crystal; symmetry; case; theory; remark; result
PbSnS₂; Amm2, #38; -1% biaxial strain in the (001) plane; r²SCAN+rVV10; doubtful; hole mass (harmonic mean over directions) 0.209 m_e
Pb₃In₄O₉; R32, #155; on the lattice of Ba3In4O9; r2SCAN meta-GGA; -; hole mass (harmonic mean over directions) 1.735 m_e
La₂S₂HF; P-6m2, #187; -; DFT-LDA; -; hole mass (harmonic mean over directions) 1.006 m_e
BiSe₂; C2/m, #12; -; GLLB-SC; -; hole mass (harmonic mean over directions) 0.276 m_e
WMoO4; Amm2; -; r²SCAN+rVV10; -; hole mass (harmonic mean over directions) 0.488 m_e
Cs₂SI₂Br₄; I4/mmm, #139; -; WC; doubtful; hole mass (harmonic mean over directions) 1.006 m_e
defect chalcopyrite CdAl2Se4; I-4; -; DFT-LDA; -; hole mass (harmonic mean over directions) 0.369 m_e
γ-TeO₂; -; +4.5% shear strain between [010] and [100]; r2SCAN meta-GGA; doubtful: two programs disagree under PBEsol; hole mass (harmonic mean over directions) 3.500 m_e
Be2Mg3SSe4; I-4m2; -; GGA-PBEsol; doubtful; hole mass (harmonic mean over directions) 0.550 m_e
chalcopyrite CdSnP₂; I-42d, #122; +3.6% shear strain between [110] and [001]; GGA-PBEsol; doubtful: the gap is so narrow that the bands may be inverted; hole mass (harmonic mean over directions) 0.082 m_e
Si₂H₂Cl₄; P2₁/c, #14; on the lattice of Ge2H2Cl4; HSE06 hybrid DFT; doubtful; hole mass (harmonic mean over directions) 4.588 m_e
KIrS₂; R-3m, #166; -; r2SCAN meta-GGA; -; "hole mass (harmonic mean over directions) 0.897 m_e; shear modulus (Hill average) 44.77 GPa; Young's modulus (Hill average) 112.8 GPa; elastic constant C11 187.5 GPa; elastic constant C12 54.38 GPa"